Computed values

Calculations on Ga4 S1 Se3 (space group Cm, no. 8) (Cm order with 50% unlike pairs) with r2SCAN+D3(BJ) yield a total energy with respect to the Cm configuration with 39% unlike-atom pairs of -1.630 meV/atom.
With DFT-PBEsol, we obtain for Hf1 Zr1 (space group P-6m2, no. 187) (+3% biaxial strain in the (0001) plane, other dimensions held) a density of states within about 0.2 eV of the Fermi energy of 0.967 states/eV per atom, an average Fermi velocity of 3.074 10⁵ m/s, an energy difference ΔE with respect to the unstrained lattice of 27.51 meV/atom and an average of the two in-plane principal stresses (tension taken as positive) of 6.387 GPa.
Calculations on Os1 Ru3 Se4 Te4 (space group C2/m, no. 12) (-0.75% uniaxial strain along [100]) with DFT-PBEsol yield an energy difference ΔE with respect to the unstrained lattice of 0.499 meV/atom and a uniaxial stress (tension positive) of -0.990 GPa.
Calculations on S1 Sc6 Si1 Te4 (space group C2/m, no. 12) with DFT (r2SCAN) yield a mean atomic volume of 23.6 Å^3/atom.
Calculations on Ge1 Se3 Sn3 Te1 (space group Amm2, no. 38) with DFT-PBEsol yield a heat of formation of -0.34 eV atom⁻¹.
Calculations on C8H18N2O4 (space group C2/m) with vdW-DF yield a theoretical band gap of 4.87 eV.
With optPBE-vdW, we obtain for CS2 (space group C2/c) a mean atomic volume of 28.0 Å^3/atom.
With r2SCAN+D3(BJ), we obtain for S1 Se3 Ti2 (space group P-1, no. 2) a mean atomic volume of 21.8 Å^3/atom.
Calculations on La2Fe17 (space group R-3m) (-1% biaxial strain in the (0001) plane) with DFT-PBEsol yield a density of states within about 0.4 eV of the Fermi energy of 1.424 states/eV per atom, a spin polarization P close to the Fermi level of -4.06 %, a maximum atom-resolved spin moment of 2.407 μ_B, an energy difference ΔE with respect to the unstrained lattice of 1.637 meV/atom and an average of the two in-plane principal stresses (tension taken as positive) of -1.968 GPa.
Calculations on cubic Laves phase ScIr2 (on the lattice of UIr2) with DFT-PBEsol yield a ν_VRH of 0.290, a longitudinal sound velocity vl (polycrystalline) of 4.801 km/s, a vt (polycrystal) of 2.611 km/s and a Debye temperature ΘD from the average sound velocity of 336.6 K.
With DFT-PBEsol, we obtain for Hg1 K2 P2 Rb2 (space group R-3m, no. 166) a bulk modulus K of 17 GPa.
With DFT (r2SCAN), we obtain for Pb5Sn2Te7 (space group Immm) (Immm order with 29% unlike pairs) a total energy with respect to the Immm configuration with 48% unlike-atom pairs of -0.357 meV/atom.
With DFT (r2SCAN), we obtain for B1 Li1 Se2 (space group I-42d, no. 122) (-0.5% uniaxial strain along [001]) a theoretical band gap of 2.38 eV.
With hybrid DFT (HSE06), we obtain for Hg2Cd3Te5 (space group R3m) (-1% biaxial strain in the (11-20) plane) a unit-cell parameter c of 56.23 Å, a crystal density of 6.542 g cm⁻³, a nearest-neighbor distance averaged over all atoms of 2.827 Å, a minimum distance from Cd to its nearest neighbors of 2.825 Å, a longest Cd bond length in the first coordination shell of 2.834 Å and a lattice strain Δd/d0 of the (11-20) planes of 0.858 %.
With hybrid DFT (HSE06), we obtain for LiAgGa2Se4 (space group I-4) a C33 of 60.42 GPa, a C44 of 27.66 GPa, a ν_VRH of 0.311, a longitudinal sound velocity vl (polycrystalline) of 3.847 km/s, a vt (polycrystal) of 2.014 km/s and a Debye temperature ΘD from the average sound velocity of 231.7 K.
With DFT-PBEsol, we obtain for C49 TiSi2 (space group Cmcm, no. 63) a density of states within about 0.2 eV of the Fermi energy of 0.263 states/eV per atom.